* TiWN (P3m1): RPBE theoretical energy band gap 0.00 eV
* Al2 Mo1 Ti1 (P3m1, No. 156): PET-MAD-S 1.6 (machine-learned potential) (remark: without LO-TO splitting) highest Γ-point phonon frequency 384 1/cm
* O6 Pb2 Sn1 Ti1 (Pmm2, No. 25), -1% biaxial strain parallel to (001): B3LYP theoretical minimum direct band gap 3.407 eV
* HgCd2S2Se (P3m1), +3% shear strain between [0001] and [11-20]: DFT (PBEsol) strain energy E_s 1.001 meV/atom, shear stress σ_s 0.411 GPa
* Au1 Cu4 Y1 (F-43m, No. 216): DFT (PBE) E_form -0.34 eV atom⁻¹
* Ge1 Si5 (P3m1, No. 156), -2% biaxial strain parallel to (0001): GFN1-xTB (tight binding) volume 21.7 A^3/atom
* Co6 Ta1 W1 (P-6m2, No. 187), +0.75% biaxial strain parallel to (0001): DFT-LDA ε_⊥ (normal to the (0001) plane) -0.486 %
* Ge5 Si3 (P3m1, No. 156), +1.5% (0001) biaxial strain, out-of-plane dimension fixed: PET-MAD-S 1.6 (machine-learned potential) strain energy E_s 5.520 meV/atom, mean in-plane stress σ_∥ (positive = tensile) 2.621 GPa